r²SCAN run on trigonal MoCr2Te6 (space group P3m1) finished: largest site-resolved magnetic moment = 2.88 Bohr magnetons, net magnetization = 0.00 T, absolute value of the spin polarization at E_F = 0.0 %, magnetic energy difference ΔE = E_other − E_FM (lowest-energy other order) = -15 meV per magnetic atom
r²SCAN run on monoclinic MoNaClF3 (space group Cc) finished: largest site-resolved magnetic moment = 1.59 Bohr magnetons, net magnetization = 0.00 T, magnetic energy difference ΔE = E_other − E_FM (lowest-energy other order) = -19 meV per magnetic atom
r2SCAN+U run on monoclinic VCrF4 (space group C2/m) finished: largest site-resolved magnetic moment = 3.12 Bohr magnetons, net magnetization = 0.00 T, magnetic energy difference ΔE = E_other − E_FM (lowest-energy other order) = -1.4 meV per magnetic atom
r2SCAN+U run on monoclinic TcWNa2O6 (space group P2/c) finished: largest site-resolved magnetic moment = 1.31 Bohr magnetons, net magnetization = 0.00 T, magnetic energy difference ΔE = E_other − E_FM (lowest-energy other order) = -333 meV per magnetic atom
r2SCAN+rVV10 run on cubic Ga2FeO4 (space group Fd-3m) (remark: the magnetic order is undecided) finished: largest site-resolved magnetic moment = 3.26 Bohr magnetons, net magnetization = 0.00 T
r2SCAN+rVV10 run on orthorhombic lead nickelate (space group Pnma) finished: largest site-resolved magnetic moment = 1.53 Bohr magnetons, net magnetization = 0.00 T, absolute value of the spin polarization at E_F = 0.0 %, magnetic energy difference ΔE = E_other − E_FM (lowest-energy other order) = -90 meV per magnetic atom
r2SCAN+U run on MgFeMo2O8 (space group P1) finished: largest site-resolved magnetic moment = 3.39 Bohr magnetons, net magnetization = 0.00 T, magnetic energy difference ΔE = E_other − E_FM (lowest-energy other order) = -4 meV per magnetic atom
r2SCAN+U run on orthorhombic Fe2KF6 (space group Imm2) finished: largest site-resolved magnetic moment = 4.06 Bohr magnetons, net magnetization = 0.09 T, magnetic energy difference ΔE = E_other − E_FM (lowest-energy other order) = -87 meV per magnetic atom
GGA-PBE run on CrNi4Cu2Al (space group I4/mmm) finished: largest site-resolved magnetic moment = 2.54 Bohr magnetons, net magnetization = 0.39 T, absolute value of the spin polarization at E_F = 69 %, magnetic energy difference ΔE = E_other − E_FM (lowest-energy other order) = 113 meV per magnetic atom
r²SCAN run on rhombohedral potassium iron disulfide (space group R-3c) finished: largest site-resolved magnetic moment = 3.32 Bohr magnetons, net magnetization = 0.00 T, magnetic energy difference ΔE = E_other − E_FM (lowest-energy other order) = -600 meV per magnetic atom; vs experiment: KFeS2 (C2/c): ordered moment = 2.43 μB (for Fe, moment 13 deg from chain axis)
GGA-PBE run on monoclinic cupric dichromate (space group C2/c) finished: largest site-resolved magnetic moment = 0.57 Bohr magnetons, net magnetization = 0.00 T, magnetic energy difference ΔE = E_other − E_FM (lowest-energy other order) = 0.0 meV per magnetic atom
r2SCAN+U run on rhombohedral TcNiO3 (space group R-3) finished: largest site-resolved magnetic moment = 1.65 Bohr magnetons, net magnetization = 0.44 T
r2SCAN+U run on CaLaFeO4 (space group P4/nmm) finished: largest site-resolved magnetic moment = 3.80 Bohr magnetons, net magnetization = 0.00 T, magnetic energy difference ΔE = E_other − E_FM (lowest-energy other order) = -235 meV per magnetic atom
r2SCAN+U run on tetragonal CrCsF3 (space group P4/mmm) finished: largest site-resolved magnetic moment = 3.22 Bohr magnetons, net magnetization = 0.00 T, magnetic energy difference ΔE = E_other − E_FM (lowest-energy other order) = -9 meV per magnetic atom
r²SCAN run on orthorhombic AlRh3Fe8 (space group Imm2) finished: largest site-resolved magnetic moment = 3.11 Bohr magnetons, net magnetization = 1.89 T, absolute value of the spin polarization at E_F = 58 %, magnetic energy difference ΔE = E_other − E_FM (lowest-energy other order) = 135 meV per magnetic atom
r2SCAN+rVV10 run on orthorhombic Sn6PtMn6 (space group Amm2) finished: largest site-resolved magnetic moment = 3.86 Bohr magnetons, net magnetization = 0.34 T, absolute value of the spin polarization at E_F = 12 %, magnetic energy difference ΔE = E_other − E_FM (lowest-energy other order) = -15 meV per magnetic atom
r2SCAN+U run on KCr2O4 (space group P21/m) (remark: the magnetic order is undecided) finished: largest site-resolved magnetic moment = 2.15 Bohr magnetons, net magnetization = 0.63 T, absolute value of the spin polarization at E_F = 100 %, magnetic energy difference ΔE = E_other − E_FM (lowest-energy other order) = 0.0 meV per magnetic atom
r²SCAN run on tetragonal Zn2Mn2CsAs3 (space group P4mm) finished: largest site-resolved magnetic moment = 3.97 Bohr magnetons, net magnetization = 0.00 T, magnetic energy difference ΔE = E_other − E_FM (lowest-energy other order) = -401 meV per magnetic atom
r2SCAN+U run on monoclinic Mn3O6H2 (space group C2) finished: largest site-resolved magnetic moment = 4.03 Bohr magnetons, net magnetization = 1.34 T
r²SCAN run on Co2Cr9S16 (space group R3m) finished: largest site-resolved magnetic moment = 2.79 Bohr magnetons, net magnetization = 0.48 T, absolute value of the spin polarization at E_F = 100 %, magnetic energy difference ΔE = E_other − E_FM (lowest-energy other order) = -34 meV per magnetic atom
GGA-PBE run on rhombohedral HfEuO3 (space group R-3c) finished: largest site-resolved magnetic moment = 6.66 Bohr magnetons, net magnetization = 0.00 T, magnetic energy difference ΔE = E_other − E_FM (lowest-energy other order) = -1 meV per magnetic atom
r²SCAN run on rhombohedral VLiF3 (space group R32) finished: largest site-resolved magnetic moment = 2.18 Bohr magnetons, net magnetization = 0.00 T, magnetic energy difference ΔE = E_other − E_FM (lowest-energy other order) = -102 meV per magnetic atom
r²SCAN run on Ta3MnNi2Si3 (space group Amm2) (remark: the magnetic order is undecided) finished: largest site-resolved magnetic moment = 2.40 Bohr magnetons, net magnetization = 0.16 T, absolute value of the spin polarization at E_F = 18 %, magnetic energy difference ΔE = E_other − E_FM (lowest-energy other order) = 3 meV per magnetic atom
r2SCAN+U run on monoclinic MoNiO3F (space group Cc) finished: largest site-resolved magnetic moment = 1.66 Bohr magnetons, net magnetization = 0.00 T, magnetic energy difference ΔE = E_other − E_FM (lowest-energy other order) = -71.9 meV per magnetic atom
r2SCAN+U run on tetragonal MoNbO4 (space group I4_1md) finished: largest site-resolved magnetic moment = 1.69 Bohr magnetons, net magnetization = 0.00 T, magnetic energy difference ΔE = E_other − E_FM (lowest-energy other order) = -6.8 meV per magnetic atom
r²SCAN run on tetragonal Ag2LaO4 (space group I4_1/a) finished: largest site-resolved magnetic moment = 0.37 Bohr magnetons
r²SCAN run on orthorhombic CuRbF4 (space group Pmmn) finished: largest site-resolved magnetic moment = 1.10 Bohr magnetons, net magnetization = 0.00 T, magnetic energy difference ΔE = E_other − E_FM (lowest-energy other order) = -209 meV per magnetic atom
r²SCAN run on orthorhombic Ga2Co3Ge (space group Cmmm) finished: largest site-resolved magnetic moment = 1.37 Bohr magnetons, net magnetization = 0.00 T, absolute value of the spin polarization at E_F = 0.0 %, magnetic energy difference ΔE = E_other − E_FM (lowest-energy other order) = -22 meV per magnetic atom
r²SCAN run on hexagonal Ga3Eu2Ge (space group P-6m2) finished: largest site-resolved magnetic moment = 6.83 Bohr magnetons, net magnetization = 0.00 T, absolute value of the spin polarization at E_F = 0.0 %, magnetic energy difference ΔE = E_other − E_FM (lowest-energy other order) = -4 meV per magnetic atom
r²SCAN run on Ba3MnO4 (space group Fm-3m) finished: largest site-resolved magnetic moment = 4.88 Bohr magnetons, net magnetization = 0.08 T, magnetic energy difference ΔE = E_other − E_FM (lowest-energy other order) = -15 meV per magnetic atom
r²SCAN run on Mn2RuPd4Pt5 (space group Cmmm) finished: largest site-resolved magnetic moment = 4.16 Bohr magnetons, net magnetization = 0.90 T, absolute value of the spin polarization at E_F = 7 %, magnetic energy difference ΔE = E_other − E_FM (lowest-energy other order) = 26 meV per magnetic atom
r2SCAN+U run on tetragonal Cr2TlKF6 (space group I422) finished: largest site-resolved magnetic moment = 3.10 Bohr magnetons, net magnetization = 0.00 T, magnetic energy difference ΔE = E_other − E_FM (lowest-energy other order) = -3 meV per magnetic atom